DFT results

DFT (PBEsol) gives a (110)-oriented slab of RuPdGa2 (about 9 Å thick, with Al for the outermost Ga) an average nearest-neighbor distance ⟨d_NN⟩ of 2.545 angstrom, a geometric thickness (center to center of the outermost atoms) of 6.489 angstrom and a nearest-neighbour separation between a substitutional atom and the host film of 2.572 angstrom. DFT (PBEsol) predicts that a neutral Y vacancy in YV2Al4 (I4/mmm) (28-atom cell, from the pure elements) has a defect formation energy of 2.59 eV. DFT (PBEsol) predicts that HfMnO4 (P2/c, no. 13) (remark: not the ground state) has a net magnetic moment μ of 0.50 Bohr magnetons per atom. DFT (r2SCAN) predicts that the (110) surface of RuSn4 (Ccce) (11.0 Å film) has an average nearest-neighbor distance ⟨d_NN⟩ of 2.678 angstrom, a slab thickness between the outermost nuclei of 9.853 angstrom and a separation of the closest pair of atoms of 2.624 angstrom. hybrid DFT (HSE06) predicts that a neutral aluminum monovacancy (V_{Al}) (site 3 of 4) in In2Al4P5As (P3m1, no. 156) (48-atom cell) (remark: doubtful: the moment doesn't fit the electron count, so bands are partly filled on this k-mesh) has a calculated max. energy gap near E_F of 0.634 eV, a calculated E_gap (HOMO-LUMO) of 0.000 eV, a total magnetic moment per cell of 2 Bohr magnetons and a largest single-site spin moment (m_max) of 0.327 Bohr magnetons. AM05 gives neutral antisite antimony on the palladium sublattice (Sb_{Pd}) (site 1 of 4) in Cr2Pd9Sb (P4/mmm, no. 123) (24-atom cell) an electronic density of states near the Fermi level (within about 0.4 eV) of 1.004 states/eV per atom, a degree of spin polarisation around E_F of 43.32 % and a largest single-site spin moment (m_max) of 3.009 Bohr magnetons. hybrid DFT (HSE06) predicts that Sb substituting for Se (3-fold site) in In2ZrSe3 (P21/m) (1 in 12) (remark: doubtful: it includes the strain energy of another functional's geometry) has a substitutional energy of 2.09 eV. hybrid DFT (HSE06) gives Ca4Mg2Co3Rh (C2) a net magnetic moment μ of 0.54 Bohr magnetons per atom. DFT (LDA) gives TiGa2F8(010) surface (C2/m, no. 12) (6.9 Å film) (remark: doubtful: it includes the strain energy of another functional's geometry) a specific surface energy of 0.44 J/m². SevenNet-0 (machine-learned potential) gives a neutral oxygen monovacancy (V_{O}) (site 2 of 3) in Ba3Rh2O7 (I4/mmm, no. 139) (24-atom cell, from the pure elements) a defect formation energy of 2.45 eV. DFT (r2SCAN) predicts that a substitutional aluminum impurity at the selenium site (Al_{Se}) in α-BiSeO3Cl (1 in 4) has a total magnetic moment per cell of 1 Bohr magnetons and a largest single-site spin moment (m_max) of 0.259 Bohr magnetons. r2SCAN+D4 predicts that the (11-20) surface of AuCuGa2O4 (P-6m2) (6.0 Å film) has an E_vac − E_CBM of 4.16 eV.